DFT results

Calculations on trigonal Nb2MgPb2SrO9 in P-3m1 with HSEsol (remark: doubtful: it includes the strain energy of another functional's geometry) yield an energy relative to the composition-weighted average of Sr3MgNb2O9 and Pb3MgNb2O9 in their P-3m1 forms of -1.726 meV/atom.